Simulation summary

According to ωB97M-V/SMD//B3LYP-D4, the aqueous oxidation of the Si-H bond of Si(SiH3)(PH2)(OH)-H (a cluster model of silicon with phosphorus) by HO2⁻ (reactants plus 3 explicit H2O, etchant conc. 1 M, multistep oxidative route) (remark: this method missed its lab check; probably too high, as this functional overestimates saddles with a long O-O bond) has a Gibbs energy barrier at 25 °C (largest rise from the reactants or any minimum reached first) of 58.8 kJ/mol, a log10 of the Eyring rate per bond in s⁻¹ (25 °C, 1 mol/L of etchant) of 2.5 and a log10 of the second-order Eyring rate constant per bond in L mol⁻¹ s⁻¹ (25 °C, dilute limit) of 3.9. According to DD-r²SCAN, the point defect Cr_Si in c-Si (total magnetization (μB): 2 for q = 0, 3 for q = -1) (remark: may be a broken-symmetry spin state) has a mass-weighted displacement ΔQ between the charge states (0/-1) of 2.26 amu^½ Å and a largest displacement of an atom between the charge states (0/-1) of 0.18 Å. According to rev-vdW-DF2, atomic H adsorbed on Si-terminated C54-TiSi2(111) precovered with 7.3 Cl per nm² (1.36 nm² of surface per periodic cell) (remark: the surface itself rearranges; the layer has a lower arrangement that the search missed; may include a further rebuilding of the surface) has a net Bader charge on the adsorbate of -0.62 e, a work function change on adsorption of 0.10 eV and a highest harmonic wavenumber of the adsorbate of 1472 cm-1. At the r2SCAN meta-GGA level, ZrO₂ (Pca2₁) doped with Ti at 6.25% of the cation sublattice ((111) epitaxial film, biaxial strain of 0%, alloy modelled by one Zr₃₀Ti₂O₆₄ SQS, spatially uniform switching via a tetragonal structure) (remark: the same calculation in r2SCAN+rVV10 missed its lab check; real films switch at far lower fields) shows an intrinsic coercive field from the path's steepest slope (forward) of 7.8 MV/cm and an intrinsic coercive field from the path's steepest slope (backward) of 9.4 MV/cm. At the transition-state theory on optB88-vdW//r²SCAN+rVV10 level, the reaction Hf(NMe2)4 → Hf(NMe2)3* + NMe2* (Hf(NMe2)4 = tetrakis(dimethylamido)hafnium) at a full inhibitor layer of CF3COOH (bound by CF3COOH → C2O2F3* + ½ H2; 6.1 per nm²) on clean copper (111) surface (at a gas pressure of 10 Pa, in a 1.48 nm² simulation cell) (remark: not checked against measurements; a lower path may exist; from a constrained structure, not a true saddle; the adsorbed precursor is ionized, so this holds only at about one per cell; the final products' energy is unknown; the inhibitors move aside, over an unknown barrier; with estimated vibrations) shows a log10 of the net rate per site in s⁻¹, ignoring competing reactions (150 °C) of -49.3, a log10 of the net rate per site in s⁻¹, ignoring competing reactions (250 °C) of -40.8 and a log10 of the net rate per site in s⁻¹, ignoring competing reactions (350 °C) of -35.1. According to rev-vdW-DF2, substitutional Ti at the Nb site 4.1 Å below the Si-terminated NbSi₂(10-12) surface (remark: this method missed its lab check on pure metals) has a substitution energy (Ti taken from solid Ti, Nb returned to solid Nb) of 0.04 eV. According to ωB97M-V/SMD//B3LYP-D4, HF₂⁻-mediated Si–N bond breaking in the Si(NHSiH₃)(NH₂)₂-NHSiH₃ cluster model of silicon nitride in water (3 additional explicit H₂O, etchant at 1 mol L⁻¹, associative reaction path) (remark: this method missed its lab check) has a Gibbs energy of the reactant complex relative to the separated reactants (25 °C) of 23.1 kJ/mol, a Gibbs energy of the first transition state relative to the separated reactants (Si-F forms, 25 °C) of 30.2 kJ/mol, a Gibbs energy of the first intermediate relative to the separated reactants (adduct, 25 °C) of -25.5 kJ/mol, a Gibbs energy of the second transition state relative to the separated reactants (2 H transfers, 25 °C) of 40.2 kJ/mol, a Gibbs energy of the second intermediate relative to the separated reactants (adduct, 25 °C) of 36.3 kJ/mol and a Gibbs energy of the third intermediate relative to the separated reactants (adduct, 25 °C) of 43.1 kJ/mol. According to B2GP-PLYP-D3(BJ)//ωB97X-D3(BJ), the gas-phase dissociation Ni(CO)2(SMe2) → Ni(CO)(SMe2) + CO (remark: not checked against measurements) has a bond dissociation energy at 0 K of 1.76 eV. According to detailed balance with unit sticking on r²SCAN+rVV10//rev-vdW-DF2, SiH2Br2 adsorbed on Mo/Si-terminated tetragonal MoSi2(110) (remark: the same calculation in rev-vdW-DF2 missed its lab check on binding energies; a pose with a barely broken bond is lower; some starts fell apart, so it may be short-lived) has a log10 of the desorption rate constant in s⁻¹ (200 °C) of -4.6, a log10 of the desorption rate constant in s⁻¹ (300 °C) of -0.9 and a log10 of the desorption rate constant in s⁻¹ (400 °C) of 1.6. According to LAK on r²SCAN geometries, a Ga atom (bonded to 4 O at 1.83 to 1.93 Å) in underdense amorphous InGaZnO₄ of density 4.75 g/cm³ (melt-quench model no. 3, without defects) (remark: such values missed their lab check; a learned potential made the glass; the sign means little, as η is near 1) has a quadrupole coupling C_Q of ⁷¹Ga of 23.0 MHz. According to r²SCAN+rVV10, a surface O atom (bonded to H and Zr; accepting an H bond from N; 0.8 Å above the adsorbate-free surface's top heavy atom) beside intact adsorbed aniline on hydroxylated monoclinic ZrO2(-111), with 4.5 bridging OH per nm² (coverage 0.75 per nm²) (remark: a bond of the surface opens) has a bond length O-H of 0.96 Å, a bond length O-Zr of 2.07 Å and a hydrogen-bond length from H to its acceptor (accepted from N) of 1.84 Å. According to rev-vdW-DF2, Ni(cyclo[CCHCHCHCH])(CH2CHCH2) adsorbed on Al/Ni-terminated NiAl(110) (remark: this method missed its lab check) has a formation energy (against Ni(s), CH4(g) and H2(g)) of 8.69 eV.